Calculated properties

Compound, Space group, System, Functional, Remark, Result
SiH3SiH adsorbed on Si-terminated Mo3Si(110), -, -, rev-vdW-DF2, an adsorbate has partly split, shortest adsorbate-surface Si-Si bond length 2.35 angstrom; minimum adsorbate–surface Si–Mo distance 2.47 angstrom; minimum adsorbate–surface H–Mo distance 1.83 angstrom; longest Si–H bond in the adsorbed species 1.70 angstrom; r(Si–Si) within the adsorbate 2.72 angstrom
W replacing Si at the (112)[1-10] STGB in C11b MoSi2, -, "solute swapped for a Si atom 2.8 Å from the plane of the boundary, one per 0.82 nm² of boundary area", DFT (r2SCAN), not checked against measurements, impurity segregation energy with respect to a substitutional lattice site in bulk MoSi2 (negative if bound) -1.34 eV
H-covered Ge(110), -, "neutral As atom on Ge's site, 1.36 nm² cell", HSE06-D3(BJ)//r2SCAN+rVV10, r2SCAN+rVV10 missed its lab check, "surface segregation energy from the 6th atomic layer, negative if favorable 0.21 eV; segregation energy from the sixth atomic layer to the second atomic layer, negative if favourable 0.08 eV; segregation energy from the 6th to the 3rd atomic layer, negative if favorable 0.03 eV; E_seg, 6th → 4th layer (negative if favorable) 0.00 eV; segregation energy from the sixth atomic layer to the top atomic layer, with that site's H gone to the gas as ½ H2 (negative if favourable) -1.28 eV"
[Pt(C5H7O2)(H2O)2]+ (solvent: water), -, "square planar, singlet, ligand bound by 2 carbonyl O; ligand, in any protonation state: acetylacetonate", B3LYP-D4/C-PCM with no outer waters, -, internuclear distance between the most positively charged H and the O bonded to it 0.975 angstrom; zero-point vibrational energy 430.9 kJ mol⁻¹; coordination number of the Pt center 4
"CH3 on NH-covered TiN(111) (θ = 1 ML NH, next-layer N sites)", -, "molecular adsorbate, areal density 1.08 nm⁻²", vdW-DF2, "an idealized termination; at best metastable, as a reacted form is lower in r2SCAN+rVV10; a bond of the surface opens", shortest C-N bond length between adsorbate and surface 1.46 angstrom
an isolated pair of neutral Ni atoms, -, "lowest electronic state found, relative to the separate atoms", scalar-relativistic MP2, not checked against measurements, E_int at R = 0.6 Å 626.4 eV; E_int at R = 0.7 Å 355.1 eV; E_int at R = 0.8 Å 212.4 eV; E_int at R = 0.9 Å 126.5 eV; E_int at R = 1 Å 74.15 eV; E_int at R = 1.1 Å 43.06 eV
gas-phase dissociative electron attachment e⁻ + SiH3(OSiMe3) → SiH3 + OSiMe3⁻, -, -, B2GP-PLYP-D3(BJ)//ωB97X-D3(BJ), not checked against measurements, thermochemical threshold at 0 K 2.59 eV
amorphous In-Ga-Zn-O (In:Ga:Zn = 4:1:1), -, "O atom (bonded to 1 In and 2 Zn; 1.57 Å from the defect) at interstitial H (charge +1; as a hydroxyl; nearest metals Zn at 2.2 Å, Zn at 2.3 Å, In at 2.7 Å, In at 2.7 Å and In at 2.8 Å)", LAK on r2SCAN geometries, such values missed their lab check; a learned potential made the glass; includes a lasting rearrangement of the glass, oxygen-17 quadrupolar coupling C_Q -3.46 MHz
gas-phase reaction Zr(tBu)(OMe)3 → Zr(OMe)3 + tBu, -, -, a collision-limit estimate on ωB97M(2)//PBE0-D3(BJ), not checked against measurements, upper bound on log10(k∞/s⁻¹) at 200 °C -7.3; upper bound on log10(k∞/s⁻¹) at 300 °C -2.4; upper bound on log10(k∞/s⁻¹) at 400 °C 1.0
amorphous InGaZnO4 of low density (5.24 g/cm³), -, "O atom (bonded to 1 In, 1 Ga and 1 Zn; to 1 In, 1 Ga and 2 Zn without the defect; 2.80 Å from the defect) at an O vacancy holding two H (charge 0; as two H on metals; the missing O was bonded to 2 Ga and 2 Zn; nearest metals Ga at 1.8 Å, Zn at 2.1 Å, Ga at 2.7 Å, Zn at 2.7 Å and Zn at 3.6 Å)", DFT (r2SCAN), not checked against measurements; a learned potential made the glass; includes a lasting rearrangement of the glass; with the core hole its sign may differ, "initial-state O 1s core-level shift (CLS) from the mean O binding energy in the defect-free film -0.58 eV; O 1s binding energy shift without final-state effects, relative to the same atom in the absence of the defect -0.49 eV"
the aqueous cleavage of the Al-O bond of [Al(OH)3-OSi(OH)3]⁻ (a cluster model of a silicate of Al) by F⁻, -, "3 further explicit waters, etchant at 1 mol/L, a path on which the metal first binds the new group", r2SCAN-D4/SMD//B3LYP-D4, "this method missed its lab check; the change with temperature is unreliable; continuum solvation is poor at so high a charge; the metal has fewer neighbors than in many solids, so may react far more easily than its film; the metal may hold too few waters; ωB97M-V's barriers on metals are below measured ones; forms with a further bridge, which can be much lower, were left out", "log₁₀(k_TST/s⁻¹) per bond (80 °C, [etchant] = 1 M) 4.8"
Mo interstitial in a-HfAl2O5, -, E_F = (E_VBM + E_CBM)/2, PBEsol on r2SCAN geometries, not checked against measurements; a learned potential made the glass; a higher charge may be more stable, stable charge state q 3 e
diffusion of the Al self-interstitial along the Σ7 (321)[-111] symmetric tilt grain boundary in CsCl-type NiAl, -, -, RPBE, "not checked against measurements; a path might leave an antisite behind; may depend on the cell's width; the defect's lowest form includes an antisite, and might come apart", "migration barrier along the easiest direction, referenced to bulk 0.61 eV; migration barrier in the easiest direction minus the bulk's, plus the segregation energy -3.02 eV"
amorphous SiO2 with 4.1 OH per nm², -, "bis(tert-butylimido)bis(dimethylamido)molybdenum adsorbed on a full inhibitor layer of acetic acid (bound by AcOH + OH* → C2H3O2* + H2O; 3.4 per nm²), less one molecule per cell,, 1.45 nm² cell", optB88-vdW//r2SCAN+rVV10, not checked against measurements; one patch of a glass that a learned potential made; the slab has a lower form, "adsorption energy of the intact molecule, negative when bound -1.30 eV"
"SiO2-capped RhAl(110) in the CsCl structure, thin cap generated by melt-quench", -, "areal atomic density of layer 39 nm⁻², 2 samples averaged, 100 Å² periodic surface cell", LAK + Boltzmann transport, the same calculation in r2SCAN missed its lab check on pure metals; a learned potential made the layer; a wider cell would probably scatter more, "non-specularity 1 − p of electron scattering (0 if specular) 0.264; dρ/d(1/t) per surface in the thick-film limit, averaged over transport directions 7.73 μΩ cm nm; Δρ·d per surface, thick-film limit, I ∥ [001] 7.95 μΩ cm nm; Δρ·d per surface, thick-film limit, I ∥ [1-10] 7.70 μΩ cm nm"
amorphous Ga-Zn oxide (Ga:Zn = 2:1), -, "O atom (bonded to 2 Ga and 2 Zn; 3.07 Å from the defect) at interstitial H (charge -1; as H on metal; nearest metals Ga at 1.6 Å, Zn at 1.8 Å, Ga at 2.9 Å, Ga at 3.2 Å and Zn at 3.2 Å)", DFT (r2SCAN), "not checked against measurements; a learned potential made the glass; usually not the lowest form at this charge; includes a lasting rearrangement of the glass; without the cell's charged background, about 0.2 eV higher per unit of positive charge; with the core hole its sign may differ", "initial-state O 1s core-level shift (CLS) from the mean O binding energy in the defect-free film 0.57 eV; O 1s binding energy shift without final-state effects, relative to the same atom in the absence of the defect 0.24 eV"
hydrogenated amorphous SiCN with 39 atomic percent hydrogen (simulated as Si36N22C28H54), -, "reaction Si-CH3 + NH3 → Si-NH2 + CH4 of one molecule with one Si-CH3 bond, for one representative 1.87 Å Si–C bond, attacked Si coordinated by 1 N and 3 C, leaving C by 3 H and 1 Si, at 105°, 113° and 116° to the breaking bond", r2SCAN+rVV10, this method missed its lab check on reaction energies; the glass is a bond-switching model, "ΔG_rxn (25 °C, gas-phase byproduct, each gas at 1 bar) -0.78 eV; ΔG_rxn (400 °C, gas-phase byproduct, each gas at 1 bar) -0.74 eV; ΔG_rxn (900 °C, gas-phase byproduct, each gas at 1 bar) -0.67 eV"
V_O defect in the interface region of a-HfO2 on a-InGa3Zn2O8, -, "0.1 Å into the amorphous HfO2 from interface 2, at a site bonded to 2 Hf + 1 In + 1 Zn, Fermi level at the VBM of amorphous InGa3Zn2O8, against O2 molecules", DFT (r2SCAN), one site in one model; not converged with the cell's size; not checked against measurements, defect formation energy in charge state +1 2.43 eV
amorphous In-Ga-Zn-O (In:Ga:Zn = 1:2:1), -, "Zn atom (bonded to 4 O; 2.46 Å from the defect) at interstitial H (charge -1; as a hydroxyl; nearest metals Zn at 2.5 Å, Zn at 2.5 Å, Zn at 2.5 Å, Ga at 3.2 Å and Ga at 3.2 Å)", LAK on r2SCAN geometries, "such values missed their lab check; a learned potential made the glass; metals trap two of the electrons, and in HSE06 such forms are almost never as stable as charge +1; includes a lasting rearrangement of the glass", ⁶⁷Zn quadrupole coupling constant (C_Q) 26.1 MHz
cleavage of the NbO–H bond in gas-phase Nb(O)H, -, -, CCSD(T)//ωB97X-D3(BJ), not checked against measurements; some of this molecule's thresholds have a large triples correction, energy required to break the bond at T = 0 K 2.70 eV
Al3Ir, P63/mmc, "jump of one host Al atom into a neighboring Al vacancy, 2.76 Å jump with fractional vector 0.33, 0.67, -0.16, from the 4f Al site to an equivalent one", RPBE + a wind-force scattering model, the same calculation in r2SCAN missed its lab check; the lattice has imaginary phonons in one or more functionals; the scattering model may not suit this case; its sign is often wrong in transition metals, "K (= Z*_w·ρ, j ∥ jump direction, negative along the electron flow) 155 μΩ·cm"
gas-phase reaction AuMe3(OH2) → AuMe3 + H2O, -, -, ωB97M-V//PBE0-D3(BJ), this method missed its lab check, "bond dissociation enthalpy (BDE) at 298 K 65.1 kJ mol⁻¹; Δ_rG (298 K, 1 bar) 24 kJ mol⁻¹; Δ_rG (500 K, 1 bar) -4 kJ mol⁻¹; Δ_rG (700 K, 1 bar) -30 kJ mol⁻¹"
+2 charge state of a peroxide created by self-trapping of holes in a-In-Ga-O (In-to-Ga ratio of 1 to 1), -, "on atoms within a few Å of an O site at the top of the valence band, originally bonded to In at 2.00 Å, In at 2.04 Å, Fermi level at the conduction band minimum, against the perfect film", HISS, "a learned potential made the glass; not checked against measurements, and a related check on crystals missed; one site in one model; includes a lasting rearrangement of the glass", formation energy in charge state +2 4.07 eV
YHg3 intermetallic, P6_3/mmc, at the r2SCAN equilibrium geometry, DFT (r2SCAN), -, mean Fermi velocity v_F 7.52 ×10⁵ m/s
Al3Zr, I4/mmm, "Si on Al's site, the 4c Al site, D023 structure", LAK + defect scattering theory, not checked against measurements, isotropic average of the dilute-limit defect resistivity per at.% 1.75 μΩ cm per at.%
Cl_O in amorphous In-Ga-Zn-O (In:Ga:Zn = 2:3:1), -, O site originally coordinated by two Ga at 1.84 and 1.85 Å and one In at 2.16 Å, HSE06 (relaxed in HSE06), a learned potential made the glass; not checked against measurements; one site in one model, "energy of the oxygen vacancy filling reaction with half a molecule of Cl2 (defect charge 0 unfilled and +1 filled, Fermi level at the conduction band minimum, negative if favoured) -1.80 eV; energy of the oxygen vacancy filling reaction with half a molecule of Cl2 (defect charge +2 unfilled and +1 filled, Fermi level at the conduction band minimum, negative if favoured) -2.30 eV"
"bare Si(100), with buckled dimers (p(2×2))", -, "F atom (bonded to Si of the surface; one of 3 alike) of reacted SF4 (split into FS (on Si) and 3 × F (on Si)), coverage 0.85 per nm²", r2SCAN ΔSCF on r2SCAN+rVV10 geometries, not checked against measurements; other products may be lower, "core-level shift (CLS) of F 1s with respect to the mean over the distinct F atoms bound to S in the free SF4 molecule -3.55 eV; initial-state part of the F 1s shift (relative to F bonded to S in gaseous SF4, the mean over its unlike such atoms) -1.51 eV; final-state (screening) part of the F 1s shift (relative to F bonded to S in gaseous SF4, the mean over its unlike such atoms) -2.04 eV"
intermediate structure of parallel bilayer MoS2 halfway between the AbA BcB and AbA CaC configurations, -, "sites labeled bottom to top, uppercase for anions, carriers induced equally by top and bottom gates, Fermi-Dirac occupations at 300 K, frozen geometry", DFT (LDA), not checked against measurements, F_el − F_el(AbA BcB) at 3×10¹³ electrons per cm² 19.52 meV per unit cell
zinc-blende GeSi, -, "Nb dopant on a Ge site (Nb_Ge), ordered cell, 1 × 10²⁰ defects per cm³, each with charge -1 and 2 unpaired electrons, no phonon scattering by free carriers", r2SCAN + T-matrix and Boltzmann transport, "this method missed its lab check on dopants that give free carriers; leaves out scattering by the defect's spin or reorientation; the real, disordered material conducts heat much less well", "lattice thermal conductivity (T = 300 K, boundary mean free path Λ_b = 20 nm) 7.54 W/mK; lattice thermal conductivity (T = 300 K, boundary mean free path Λ_b = 100 nm) 15.3 W/mK; lattice thermal conductivity (T = 300 K, boundary mean free path Λ_b = 1000 nm) 28.1 W/mK"
the reaction MoO2(NH)Cl2* → MoO2(NH)Cl* + Cl* on Mo/N-terminated β-Mo2N(001), -, -, harmonic transition-state theory on r2SCAN+rVV10//rev-vdW-DF2, the same calculation in rev-vdW-DF2 missed its lab check on barriers, log10 k_f(200 °C) in s⁻¹ 12.0; log10 k_f(300 °C) in s⁻¹ 12.2; log10 k_f(400 °C) in s⁻¹ 12.3
zinc-blende GaP, F-43m, "vacancy of Ga, charge -1, spin 1, about C3v symmetry, nucleus: Ga with 4 P at 2.34 to 2.37 Å, 2.34 Å from the atom with the most spin, mean of 3 alike", hybrid DFT (HSE06), the isotropic part lacks core polarization, ⁶⁹Ga principal hyperfine coupling constant (smallest in magnitude) -21.9 MHz; gallium-69 hyperfine parameter along the principal axis of second-strongest coupling -23.9 MHz; largest-magnitude principal value of the ⁶⁹Ga hyperfine tensor -25.1 MHz
Al substituting for one Ti atom at a depth of 5.1 Å in Si/Ti-terminated Ti5Si3(0001), -, -, RPBE on rescaled rev-vdW-DF2 geometries, "the same calculation in rev-vdW-DF2 missed its lab check on pure metals; run without spin, though it may be magnetic", "substitution energy E_sub (Al on the Ti site, elemental solid reference states) 1.27 eV"